Calculated properties

MACE-MPA-0 (machine-learned potential) predicts that LiIn3P2Se2 in No. 115 has a ΔHf of -0.55 eV atom⁻¹.

RPA@r2SCAN gives SiP (silicon phosphide) in No. 186 a ΔHf of 0.11 eV atom⁻¹. When SiP (Cmc21) is measured, the formation enthalpy is -62 kJ/mol (298 K, relative to white phosphorus).

DFT-PBEsol gives Cu2Al2SO3 in No. 6 a ΔHf of -1.60 eV atom⁻¹.

OFR2 gives the Ba-Li compound Ba2Li in No. 140 (remark: doubtful: it includes the strain energy of another functional's geometry) a ΔHf of 0.03 eV atom⁻¹.

DFT-r2SCAN predicts that the Co-Zn-Al compound Co3ZnAl2 in No. 123 has a ΔHf of -0.34 eV atom⁻¹.

DFT (LDA) gives In2AlP2As in No. 119 a ΔHf of -0.32 eV atom⁻¹.

r2SCAN+rVV10 gives YCo2SiSb in No. 107 a ΔHf of -0.60 eV atom⁻¹.

PET-MAD-S 1.6 (machine-learned potential) predicts that In3PAs2 in No. 44 has a ΔHf of -0.38 eV atom⁻¹.

DFT-PBEsol gives LiAgB2Te4 in I-4 a ΔHf of 0.00 eV atom⁻¹.

DFT-PBEsol gives Mg2HfZr7Zn2 in I4mm a ΔHf of -0.08 eV atom⁻¹.

DFT-r2SCAN gives the Mo-Cu compound MoCu3 in No. 47 a ΔHf of 0.25 eV atom⁻¹.

PET-OMat-S+D3(BJ) (machine-learned potential) predicts that the Li-Ti-Ru-Bi compound LiTiRuBi in No. 216 has a ΔHf of -0.33 eV atom⁻¹.

DFT-HSE06 predicts that Ga4AlN3As2 in No. 44 (remark: doubtful: it includes the strain energy of another functional's geometry) has a ΔHf of -0.42 eV atom⁻¹.

PET-OMAD-S+D3(BJ) (machine-learned potential) gives CaMgTe2 (calcium magnesium telluride) in No. 63 a ΔHf of -1.17 eV atom⁻¹.

WC gives CaPbO3 (calcium metaplumbate) in No. 12 (remark: doubtful: it includes the strain energy of another functional's geometry) a ΔHf of -1.77 eV atom⁻¹.

vdW-DF gives Ca2CdZnSe2S2 in C2 a ΔHf of -1.40 eV atom⁻¹.

DFT-r2SCAN predicts that YAlCO in No. 166 has a ΔHf of -1.89 eV atom⁻¹.

rVV10 predicts that H2Sb2ZrO6 in P-3m1 (remark: doubtful: it relaxed to a cell whose proportions differ from the given one's by over 8%) has a ΔHf of -1.44 eV atom⁻¹.

DFT-r2SCAN predicts that BaSiS3 in No. 12 has a ΔHf of -1.58 eV atom⁻¹.

DFT-PBEsol predicts that ordered K0.5Rb0.5HF2 in No. 97 has a ΔHf of -2.31 eV atom⁻¹.

DFT-r2SCAN gives KCdSbBr6 in P312 a ΔHf of -1.22 eV atom⁻¹.

PET-OMat-S (machine-learned potential) predicts that Mo4SiCN2 in No. 25 has a ΔHf of -0.14 eV atom⁻¹.

DFT-HSE06 gives the La-Zn compound LaZn3 in No. 59 a ΔHf of -0.32 eV atom⁻¹.

SevenNet-l3i5 (machine-learned potential) predicts that the W-Mo-Ru compound WMoRu in No. 129 has a ΔHf of 0.06 eV atom⁻¹.